Calculated properties

SnMoSe<sub>4</sub>, sheet, cell parameters taken from SnMoS<sub>4</sub>; GGA-PBEsol; density of states N(E) averaged over approximately E<sub>F</sub> ± 0.2 eV 0.380 states/eV per atom
InGaScAlO6 (space group Cm), +1.5% biaxial strain in the (001) plane, other dimensions held; GGA-PBEsol; calculated band-gap energy 2.35 eV
Ge3Hf3N8 (space group Pm); TPSS; conduction-band effective mass 0.30 m_0
TiPtSi2 (space group Pm); optB88-vdW; density of states N(E) averaged over approximately E<sub>F</sub> ± 0.4 eV 0.597 states/eV per atom
tetragonal KCuMnN<sub>2</sub> (space group P-4m2); SevenNet-0 (machine-learned potential); lowest optical phonon frequency at Γ (imaginary shown as negative) 66.95 cm^-1
GaInSb2Te6, sheet; DFT-LDA; E<sub>f</sub> -0.11 eV/atom
Sc2GaAlO6 (space group R3); MACE-MPA-0+D3(BJ) (machine-learned potential); E<sub>f</sub> -3.18 eV/atom
WMoN2 (space group P3m1); GGA-PBE; density of states N(E) averaged over approximately E<sub>F</sub> ± 0.2 eV 0.336 states/eV per atom
AgAl3 (space group P4/mmm), -1% biaxial strain in the (001) plane; GGA-PBE; lowest optical phonon frequency at Γ (imaginary shown as negative) 69.59 cm^-1
manganese(II) tungstate (space group #13), FM spin arrangement; LDA (VWN)+U; magnetic moment per atom 0.83 μB/atom
tetragonal VCoNiSi<sub>6</sub> (space group I4mm); MACE-MPA-0 (machine-learned potential) (remark: without LO-TO splitting); highest optical phonon frequency at Γ 386 cm^-1
orthorhombic Pb<sub>2</sub>ZrGeO<sub>6</sub> (space group Amm2), -2.4% (100) biaxial strain; HSE; calculated band-gap energy 3.42 eV
tetragonal NbRu<sub>2</sub>Al (space group P4/mmm), under +2.25% shear between [110] and [001]; DFT-LDA (remark: without LO-TO splitting); highest optical phonon frequency at Γ 378 cm^-1
tetragonal Cr<sub>2</sub>Tl (space group I4/mmm); DFT-LDA (remark: without LO-TO splitting); highest optical phonon frequency at Γ 339 cm^-1
orthorhombic GaB<sub>3</sub>N<sub>3</sub>P (space group Pmm2), at 8 GPa; GFN1-xTB (tight binding); conduction-band effective mass 0.56 m_0
Co2Cu2Al (space group I4/mmm); SevenNet-l3i5 (machine-learned potential) (remark: doubtful: it relaxed to a cell whose proportions differ from the given one's by over 8%); E<sub>f</sub> -0.12 eV/atom